{"formula": "α-cristobalite SiO2(101) with 4.9 single silanols per nm²", "case": "band of the torsion of OH bonded to Hf (one mode per cell) at the reacting site before the step O-Hf(C5H5)(NMe2)(OH)* + H2O → O-Hf(C5H5)(OH)2* + HNMe2 (earlier: HfCp(NMe2)3 binds at O-H and loses NMe2 as HNMe2, then H2O replaces the grafted group's NMe2 with OH, releasing HNMe2), 1.6 nm² cell", "xc": "DFT-PBEsol", "remark": "such values missed their lab check in r2SCAN+rVV10; less sure, as it couples to atoms that were held", "harmonic wavenumber [cm-1]": 601}
{"formula": "β-Si3N4(0001) with 6.0 NH2/nm² and 6.0 NH/nm²", "case": "band of the Si-N stretch of NH bonded to Ru and Si (one mode per cell) at the reacting site after the step N-H* + Ru(EtCp)(dmpd) → N-Ru(EtCp)* + Hdmpd (dmpd = 2,4-dimethylpentadienyl), cell covering 1.5 square nanometres", "xc": "DFT-PBEsol", "remark": "such values missed their lab check in r2SCAN+rVV10; the product may have lower forms", "harmonic wavenumber [cm-1]": 873}